Calculated properties

Compound	System	Functional	Remark	Result
aqueous cleavage of the Sn-O bond of Sn(OH)3-OZn(OH)(H2O)2 (a cluster model of an oxide of In, Ga, Zn or Sn, such as IGZO or ITO) by OH⁻	3 further explicit waters, etchant at 1 mol/L, hydrolysis	ωB97M-V/C-PCM//B3LYP-D4	this method missed its lab check; includes the metal's uptake of water; the metal may hold too few waters; forms with a further bridge, which can be much lower, were left out	Gibbs energy of the reactant complex relative to the separated reactants (25 °C) -147.1 kJ/mol; Gibbs energy of the transition state relative to the separated reactants (Sn-O breaks, 25 °C) -94.3 kJ/mol; Gibbs energy of the product complex relative to the separated reactants (25 °C) -122.8 kJ/mol
aqueous cleavage of the Si-O bond of SiF3-OSi(OH)3 (a cluster model of SiO2) by water (helped by NH4⁺)	3 further explicit waters, etchant at 1 mol/L, associative path	PBE0-D3(BJ)/SMD//B3LYP-D4	this method missed its lab check	Gibbs energy of the reactant complex relative to the separated reactants (25 °C) 17.2 kJ/mol; Gibbs energy of the first transition state relative to the separated reactants (Si-O forms, 25 °C) 26.5 kJ/mol; Gibbs energy of the first intermediate relative to the separated reactants (adduct, 25 °C) 14.5 kJ/mol; Gibbs energy of the second transition state relative to the separated reactants (H transfer, 25 °C) 17.9 kJ/mol; Gibbs energy of the second intermediate relative to the separated reactants (adduct, 25 °C) 8.5 kJ/mol; Gibbs energy of the third transition state relative to the separated reactants (H transfer, 25 °C) 30.3 kJ/mol
the aqueous cleavage of the Zr-O bond of Zr(OH)3-OZr(OH)3 (a cluster model of ZrO2) by HCl	3 further explicit waters, etchant at 1 mol/L, its parts already together, a path on which the metal first binds the new group	PBE0-D3(BJ)/SMD//B3LYP-D4	this method missed its lab check; includes the metal's uptake of water; the metal may hold too few waters; forms with a further bridge, which can be much lower, were left out	Gibbs energy of the reactant complex relative to the separated reactants (25 °C) -79.0 kJ/mol; Gibbs energy of the first transition state relative to the separated reactants (Zr-Cl forms, 25 °C) -62.8 kJ/mol; Gibbs energy of the intermediate relative to the separated reactants (with the bond whole and a new group other than water on the metal, 25 °C) -89.2 kJ/mol; Gibbs energy of the second transition state relative to the separated reactants (Zr-O breaks, 25 °C) -48.3 kJ/mol; Gibbs energy of the product complex relative to the separated reactants (25 °C) -64.4 kJ/mol
Ge-H oxidation step for SiGe in aqueous PAA (peracetic acid) modeled with the GeH(SiH3)2-H cluster	3 further explicit waters, etchant at 1 mol/L, one-step oxidation	LC-ωPBE-D3(BJ)/SMD//B3LYP-D4	this method missed its lab check	Gibbs energy of the reactant complex relative to the separated reactants (25 °C) 22.1 kJ/mol; Gibbs energy of the transition state relative to the separated reactants (Ge-O forms, H-O forms, Ge-H breaks, O-O breaks and 2 H transfers, 25 °C) 151.5 kJ/mol; Gibbs energy of the product complex relative to the separated reactants (25 °C) -335.0 kJ/mol
aqueous-phase hydrolysis of the Ge-S linkage by water in the GeH2(OH)-SGeH3 cluster representing GeS2	3 further explicit waters, in pure water, associative path	PBE0-D3(BJ)/SMD//B3LYP-D4	this method missed its lab check	Gibbs energy of the reactant complex relative to the separated reactants (25 °C) 11.9 kJ/mol; Gibbs energy of the first transition state relative to the separated reactants (Ge-O forms and 3 H transfers, 25 °C) 82.5 kJ/mol; Gibbs energy of the intermediate relative to the separated reactants (adduct, 25 °C) 83.8 kJ/mol; Gibbs energy of the product complex relative to the separated reactants (25 °C) 41.2 kJ/mol
aqueous oxidation of the Si-C bond of Si(OSiH3)3-CH3 (a cluster model of a low-k organosilicate) by HO2⁻	3 further explicit waters, etchant at 1 mol/L, multistep oxidation	ωB97M-V/SMD//B3LYP-D4	this method missed its lab check	Gibbs energy of the reactant complex relative to the separated reactants (25 °C) 28.2 kJ/mol; Gibbs energy of the first transition state relative to the separated reactants (Si-O forms, 25 °C) 45.9 kJ/mol; Gibbs energy of the intermediate relative to the separated reactants (adduct, 25 °C) 19.3 kJ/mol; Gibbs energy of the product complex relative to the separated reactants (25 °C) -335.5 kJ/mol
attack of aqueous F⁻ that breaks the Si–Si bond of the SiGe cluster model SiH(GeH3)(SiH3)-SiH3	3 further explicit waters, etchant at 1 mol/L, associative path	ωB97M-V/C-PCM//B3LYP-D4	this method missed its lab check	Gibbs energy of the reactant complex relative to the separated reactants (25 °C) 48.0 kJ/mol; Gibbs energy of the first transition state relative to the separated reactants (Si-F forms, 25 °C) 49.3 kJ/mol; Gibbs energy of the first intermediate relative to the separated reactants (adduct, 25 °C) 41.1 kJ/mol; Gibbs energy of the second intermediate relative to the separated reactants (with the bond broken and a new group on the center, 25 °C) 94.7 kJ/mol; Gibbs energy of the third transition state relative to the separated reactants (Si-O forms and H transfer, 25 °C) 105.3 kJ/mol; Gibbs energy of the product complex relative to the separated reactants (25 °C) -29.3 kJ/mol
the aqueous oxidation of the Si-Si bond of SiH2(OH)-Si(SiH3)2GeH3 (a cluster model of SiGe) by HO2⁻	3 further explicit waters, etchant at 1 mol/L, multistep oxidation	PBE0-D3(BJ)/SMD//B3LYP-D4	this method missed its lab check	Gibbs energy of the reactant complex relative to the separated reactants (25 °C) -11.3 kJ/mol; Gibbs energy of the first transition state relative to the separated reactants (Si-O forms, 25 °C) 22.9 kJ/mol; Gibbs energy of the intermediate relative to the separated reactants (adduct, 25 °C) 5.8 kJ/mol; Gibbs energy of the second transition state relative to the separated reactants (Si-O forms, Si-Si breaks, O-O breaks and H transfer, 25 °C) 2.5 kJ/mol; Gibbs energy of the product complex relative to the separated reactants (25 °C) -489.3 kJ/mol
the aqueous cleavage of the Si-O bond of Si(CH3)2(OH)-OH (a cluster model of a low-k organosilicate) by HF with H3O⁺	3 further explicit waters, etchant at 1 mol/L, its parts already together, direct path with no adduct	DLPNO-CCSD(T)/CBS//B3LYP-D4 plus ωB97M-V/SMD solvation	this method missed its lab check	Gibbs energy of the reactant complex relative to the separated reactants (25 °C) 10.3 kJ/mol; Gibbs energy of the transition state relative to the separated reactants (Si-F forms, Si-O breaks and 3 H transfers, 25 °C) 64.8 kJ/mol; Gibbs energy of the product complex relative to the separated reactants (25 °C) -18.4 kJ/mol
cleavage of the Si-N bond in Si(NH2)2F-NHSiH3 (a Si3N4 model cluster) by aqueous F⁻	no further explicit waters, etchant at 1 mol/L, associative path	ωB97M-V/C-PCM//B3LYP-D4	this method missed its lab check; with so few waters the separated reactants lie too high, so the etchant seems too reactive	Gibbs energy of the reactant complex relative to the separated reactants (25 °C) -4.0 kJ/mol; Gibbs energy of the first transition state relative to the separated reactants (Si-F forms, 25 °C) 11.8 kJ/mol; Gibbs energy of the intermediate relative to the separated reactants (adduct, 25 °C) -59.1 kJ/mol; Gibbs energy of the second transition state relative to the separated reactants (Si-N breaks, 25 °C) 66.5 kJ/mol; Gibbs energy of the product complex relative to the separated reactants (25 °C) 38.0 kJ/mol
Ti-N cleavage by Cl⁻(aq) in Ti(OH)3-NHTi(OH)3 (oxidized Ti nitride surface, cluster model)	3 further explicit waters, etchant at 1 mol/L, a path on which the metal first binds the new group	LC-ωPBE-D3(BJ)/SMD//B3LYP-D4	this method missed its lab check; includes the metal's uptake of water; the metal may hold too few waters; forms with a further bridge, which can be much lower, were left out	Gibbs energy of the reactant complex relative to the separated reactants (25 °C) -17.9 kJ/mol; Gibbs energy of the first transition state relative to the separated reactants (Ti-Cl forms, 25 °C) 56.5 kJ/mol; Gibbs energy of the first intermediate relative to the separated reactants (with the bond whole and a new group other than water on the metal, 25 °C) 43.6 kJ/mol; Gibbs energy of the second transition state relative to the separated reactants (2 H transfers, 25 °C) 102.2 kJ/mol; Gibbs energy of the second intermediate relative to the separated reactants (with the bond whole and a new group other than water on the metal, 25 °C) -15.4 kJ/mol; Gibbs energy of the third transition state relative to the separated reactants (Ti-N breaks, 25 °C) 15.0 kJ/mol
oxidation of the Si–Ge bond in SiH2(GeH3)-GeH3 (a cluster model of SiGe) by aqueous H2O2 in the presence of HF	3 further explicit waters, etchant at 1 mol/L, its parts already together, one-step oxidation	r2SCAN-D4/SMD//B3LYP-D4	this method missed its lab check	Gibbs energy of the reactant complex relative to the separated reactants (25 °C) 28.3 kJ/mol; Gibbs energy of the transition state relative to the separated reactants (Si-O forms, Ge-O forms, Si-Ge breaks, O-O breaks and 4 H transfers, 25 °C) 81.1 kJ/mol; Gibbs energy of the product complex relative to the separated reactants (25 °C) -394.8 kJ/mol
the aqueous cleavage of the In-P bond of In(OH)2(H2O)-PH2 (a cluster model of InP) by water (helped by NH3)	3 further explicit waters, etchant at 1 mol/L, hydrolysis	PBE0-D3(BJ)/SMD//B3LYP-D4	this method missed its lab check; includes the metal's uptake of water; the metal may hold too few waters	Gibbs energy of the reactant complex relative to the separated reactants (25 °C) -19.8 kJ/mol; Gibbs energy of the first transition state relative to the separated reactants (H transfer, 25 °C) 70.3 kJ/mol; Gibbs energy of the intermediate relative to the separated reactants (with the bond whole and no new group other than water on the metal, 25 °C) 32.0 kJ/mol; Gibbs energy of the product complex relative to the separated reactants (25 °C) 25.1 kJ/mol
cleavage of the Si–N bond by H3PO4 in water for the Si(CH3)(OH)2-NHSiH3 cluster model of SiCN	3 further explicit waters, etchant at 1 mol/L, associative path	PBE0-D3(BJ)/SMD//B3LYP-D4	this method missed its lab check	Gibbs energy of the reactant complex relative to the separated reactants (25 °C) 9.9 kJ/mol; Gibbs energy of the first transition state relative to the separated reactants (Si-O forms, 25 °C) 42.3 kJ/mol; Gibbs energy of the intermediate relative to the separated reactants (adduct, 25 °C) 7.2 kJ/mol; Gibbs energy of the second transition state relative to the separated reactants (Si-N breaks, 25 °C) 9.9 kJ/mol; Gibbs energy of the product complex relative to the separated reactants (25 °C) -41.4 kJ/mol
Si-C cleavage by F⁻(aq) in Si(OH)3-CH2SiH3 (cluster model for SiC or SiCO)	3 further explicit waters, etchant at 1 mol/L, associative path	LC-ωPBE-D3(BJ)/SMD//B3LYP-D4	this method missed its lab check	Gibbs energy of the reactant complex relative to the separated reactants (25 °C) 18.1 kJ/mol; Gibbs energy of the intermediate relative to the separated reactants (adduct, 25 °C) 52.6 kJ/mol; Gibbs energy of the second transition state relative to the separated reactants (Si-C breaks and H transfer, 25 °C) 155.9 kJ/mol; Gibbs energy of the product complex relative to the separated reactants (25 °C) -41.9 kJ/mol
reaction of HF(aq) with the low-k SiOCH model cluster Si(OH)2F-CH3 that cleaves the Si–C bond	3 further explicit waters, etchant at 1 mol/L, associative path	ωB97M-V/SMD//B3LYP-D4	this method missed its lab check	Gibbs energy of the reactant complex relative to the separated reactants (25 °C) 20.2 kJ/mol; Gibbs energy of the first transition state relative to the separated reactants (Si-F forms and H transfer, 25 °C) 50.4 kJ/mol; Gibbs energy of the intermediate relative to the separated reactants (adduct, 25 °C) 41.7 kJ/mol; Gibbs energy of the second transition state relative to the separated reactants (Si-C breaks and 2 H transfers, 25 °C) 150.4 kJ/mol; Gibbs energy of the product complex relative to the separated reactants (25 °C) -89.0 kJ/mol